First-principles data

RPBE gives Ti replacing Si at the coincidence heterointerface of the tetragonal polymorph of WSi2, (110) face, and the Ta-terminated (0001) face of WC-prototype TaN (one solute atom per 0.71 nm², matched at 4:9 surface cells, rotated by 0.2°, TaN strained by 3.1% and 2.3%) (remark: the same calculation in r2SCAN missed its lab check; an idealized interface, with no sites tried inside the TaN; the conductor would break within itself first) a Rice-Wang ΔW_sep per solute, solute retained on the cleaved TaN surface (< 0 embrittling) of 1.21 eV.
r2SCAN on HSE06 geometries predicts that a Te_{Si}-C_{Si} pair in silicon (Si) (charge +1, spin 1/2, about C3v symmetry) (remark: sensitive to the k-mesh) has a total spin population on the C atoms of 0.58 electrons, a total spin population on the Si atoms of 0.37 electrons and a total spin population on the Te atoms of 0.05 electrons.
RPBE on r2SCAN geometries gives Fe_{Nb} in Nb4N3 in I4/mmm (the lowest of the inequivalent sites) (remark: not checked against measurements) a defect formation energy of dissolved Fe, chemical potentials fixed by bulk Fe and bulk Nb of 1.95 eV.
r2SCAN+rVV10 predicts that a free-standing (101) film of 6 cation layers cut from polar orthorhombic (Pca21) Hf0.5Zr0.5O2 (polar axis c, Hf and Zr in alternate planes, 1×2 cell, with 1 × (O²⁻ added on the positive face and O²⁻ taken off on the negative face) per 74 Å² cell) (remark: not checked against measurements) has a difference in vacuum energy level, positively poled face minus negatively poled face of 0.35 eV.
HSE06 on r2SCAN geometries gives a Ga atom (bonded to 4 O; 3.34 Å from the defect) (the lower in coupling of 2 such) at an O vacancy (charge +2; the missing O was bonded to 2 In and 1 Ga; nearest metals In at 2.3 Å, In at 2.3 Å, Ga at 3.2 Å, Ga at 3.3 Å and Ga at 3.3 Å) in non-crystalline In–Ga–Zn oxide with [In]:[Ga]:[Zn] = 1:1:2 (remark: such values missed their lab check; a learned potential made the glass; includes a lasting rearrangement of the glass) a gallium-71 quadrupolar coupling C_Q of 13.6 MHz.
HSE06 on r2SCAN geometries predicts that a Zn atom (bonded to 4 O at 1.93 to 2.04 Å) (the higher in coupling of 2 such) in amorphous indium zinc oxide with an atomic In:Zn ratio of 1:5 (defect-free, quenched sample 6) (remark: such values missed their lab check; a learned potential made the glass) has a ⁶⁷Zn NQCC (C_Q) of 21.5 MHz.
ωB97M-V//ωB97X-D3(BJ) gives the gas-phase dissociative ionization e⁻ + ZrCl3(hmds) → ZrCl2(hmds)⁺ (rearranged) + Cl + 2 e⁻ (hmds: bis(trimethylsilyl)amido) (remark: not checked against measurements) a 0 K thermochemical threshold energy of 10.60 eV.
rev-vdW-DF2 on r2SCAN+rVV10 geometries gives one Ar atom in glassy phosphosilicate network of composition Si32P4O74 with 0.125 P atoms per Si (at one cell's bottleneck, in a ring of 9 Si, 1 P and 10 O atoms, centred 1.56 Å from the nearest atom of the undisturbed glass, closest contact Ar to O 2.63 Å) (remark: not checked against measurements; the glass is a bond-switching model) an overall permeation barrier along the optimal minimum-energy path (MEP) through the glass, referenced to the isolated gas species of 1.62 eV and a diffusion energy barrier ΔE_diff (top of the easiest pathway through the glass, with the lowest-energy site as zero) of 1.89 eV.